First-principles data

Task: estimate the r2SCAN result for SnPb₅S₃TeSe₂ (Cm, no. 8).
Answer: density ρ 7.365 g/cm³, mean nearest-neighbour (NN) spacing 2.921 Å, unit-cell parameter a 22.51 Å, cell length b 4.314 Å, length of lattice vector c 7.550 Å and β (conventional cell) 109.1 °

Q: What does r2SCAN give for Al₂In₂SbTe₃ (Imm2, no. 44)?
A: The density ρ is 6.024 g/cm³, the mean nearest-neighbour (NN) spacing is 2.883 Å, the unit-cell parameter a is 5.992 Å, the cell length b is 6.062 Å, the length of lattice vector c is 11.96 Å and the average bond length from In to its 6 closest atoms is 3.057 Å.

Task: estimate the PBEsol result for Mn₆Al₂GaB₆ (C2/m, no. 12).
Answer: density ρ 6.411 g/cm³, mean nearest-neighbour (NN) spacing 1.994 Å, unit-cell parameter a 6.311 Å, cell length b 11.07 Å, length of lattice vector c 4.021 Å and β (conventional cell) 107.1 °

Task: estimate the r2SCAN result for Ti₃RhCo₂Ir₆ (P2/m, no. 10).
Answer: density ρ 15.44 g/cm³, mean nearest-neighbour (NN) spacing 2.636 Å, cell length b 3.814 Å, β (conventional cell) 107.2 °, average bond length from Co to its 12 closest atoms 2.667 Å and average bond length from Ir to its 12 closest atoms 2.680 Å

Task: estimate the HSE06 result for CuAgAl₂S₂Te₂ (P1, no. 1).
Answer: density ρ 4.684 g/cm³, mean nearest-neighbour (NN) spacing 2.406 Å, unit-cell parameter a 5.848 Å, cell length b 5.874 Å, length of lattice vector c 6.859 Å and average bond length from Cu to its 4 closest atoms 2.503 Å

Task: estimate the r2SCAN result for In4Bi3Sb (P-43m).
Answer: density ρ 6.647 g/cm³, mean nearest-neighbour (NN) spacing 2.885 Å, unit-cell parameter a 6.707 Å, average bond length from Sb to its 4 closest atoms 2.864 Å and average bond length from Bi to its 4 closest atoms 2.918 Å

Q: What does r2SCAN give for lead disulfide (Pa3̄, no. 205)?
A: The density ρ is 5.428 g/cm³, the mean nearest-neighbour (NN) spacing is 2.377 Å, the unit-cell parameter a is 6.924 Å and the average bond length from S to its 3 closest atoms is 2.682 Å.

Q: What does r2SCAN give for Hf₃ScAs₂ (P4̄m2, no. 115)?
A: The density ρ is 10.73 g/cm³, the mean nearest-neighbour (NN) spacing is 2.753 Å, the average bond length from Sc to its 5 closest atoms is 2.743 Å and the average bond length from Hf to its 5 closest atoms is 2.792 Å.

Q: What does r2SCAN give for V₆Mo₅In (Immm, no. 71)?
A: The density ρ is 8.473 g/cm³, the mean nearest-neighbour (NN) spacing is 2.630 Å, the unit-cell parameter a is 4.349 Å, the cell length b is 6.199 Å, the length of lattice vector c is 13.09 Å and the average bond length from Mo to its 8 closest atoms is 2.658 Å.

Task: estimate the HSE06 result for Ba₃RaTe₄ (Pm3̄m, no. 221).
Answer: density ρ 5.335 g/cm³, mean nearest-neighbour (NN) spacing 3.549 Å, unit-cell parameter a 7.097 Å, average bond length from Ra to its 6 closest atoms 3.549 Å and average bond length from Ba to its 6 closest atoms 3.549 Å

Q: What does r2SCAN give for ScMo₂Al₃In (Fmm2, no. 42)?
A: The density ρ is 5.920 g/cm³, the mean nearest-neighbour (NN) spacing is 2.687 Å, the unit-cell parameter a is 5.364 Å, the cell length b is 9.659 Å, the length of lattice vector c is 9.369 Å and the average bond length from Al to its 9 closest atoms is 2.768 Å.

Q: What does PBEsol give for PtCoMn4 (P21/m) (remark: doubtful)?
A: The density ρ is 11.22 g/cm³, the mean nearest-neighbour (NN) spacing is 2.477 Å, the unit-cell parameter a is 4.407 Å, the cell length b is 5.108 Å, the length of lattice vector c is 6.230 Å and the β (conventional cell) is 90.80 °.

Task: estimate the PBEsol result for Pd₅O₈ (F4̄3m, no. 216).
Answer: density ρ 6.687 g/cm³, mean nearest-neighbour (NN) spacing 2.039 Å, unit-cell parameter a 8.687 Å and average bond length from Pd to its 4 closest atoms 2.046 Å

Task: estimate the r2SCAN result for Ga₈As₃PSb₄ (R3̄m, no. 166).
Answer: density ρ 6.439 g/cm³, mean nearest-neighbour (NN) spacing 2.678 Å, unit-cell parameter a 7.600 Å, length of lattice vector c 20.11 Å, average bond length from P to its 6 closest atoms 2.576 Å and average bond length from As to its 6 closest atoms 2.639 Å

Task: estimate the r2SCAN result for RaBr₄ (P1̄, no. 2).
Answer: density ρ 5.040 g/cm³, mean nearest-neighbour (NN) spacing 2.836 Å, unit-cell parameter a 5.432 Å, cell length b 8.312 Å, length of lattice vector c 8.545 Å and mean shortest distance from Br to any other atom 2.707 Å

Task: estimate the HSE06 result for Al4Se4TeS (Pmm2).
Answer: density ρ 3.449 g/cm³, mean nearest-neighbour (NN) spacing 2.368 Å, unit-cell parameter a 7.126 Å, cell length b 7.131 Å, length of lattice vector c 11.06 Å and average bond length from Al to its 4 closest atoms 2.422 Å